NbRuMo₄ (No. 65)
functional: HISS
density of states within about 0.2 eV of the Fermi level: 0.577 states/eV per atom
shear modulus (Hill average): 130.2 GPa
Young's modulus (Hill average): 339.2 GPa
Poisson's ratio (Hill average): 0.302
longitudinal speed of sound in a polycrystal: 6.642 km/s
transverse speed of sound in a polycrystal: 3.535 km/s

RuAl₃ (No. 194), under biaxial strain of +2% in the (112̄0) plane, other dimensions fixed
functional: vdW-DF3-opt2
density of states within about 0.2 eV of the Fermi level: 0.261 states/eV per atom

IrRuZnGa (No. 216), under biaxial strain of +2% in the (110) plane, other dimensions fixed
functional: DFT-LDA
density of states within about 0.2 eV of the Fermi level: 0.991 states/eV per atom
mean Fermi velocity: 4.158 10⁵ m/s

Y4Zn3In (R-3m), +1% biaxial strain in the (11-20) plane
functional: DFT (PBEsol)
density of states within about 0.2 eV of the Fermi level: 0.939 states/eV per atom
energy relative to the unstrained cell: 1.626 meV/atom
mean in-plane stress, positive in tension: 1.298 GPa